First-principles data

With r2SCAN, we obtain for a free-standing 3.07 nm thick (111) film of CoSi2 (Fm-3m) (30 atomic layers, both faces Si-terminated and cut 0.77 Å above the next Co layer, with 8.2 F atoms/nm² adsorbed in an ordered layer on the top face, 300 K, current along [10-1], by projection on atomic spheres) a share of the ballistic conductance (layer 12 from the top, Si) of 1.0 %, a share of the ballistic conductance (layer 13 from the top, Si) of 1.1 %, a share of the ballistic conductance (layer 14 from the top, Co) of 8.4 %, a share of the ballistic conductance (layer 15 from the top, Si) of 1.0 %, a share of the ballistic conductance (layer 16 from the top, Si) of 1.1 % and a share of the ballistic conductance (layer 17 from the top, Co) of 7.5 %.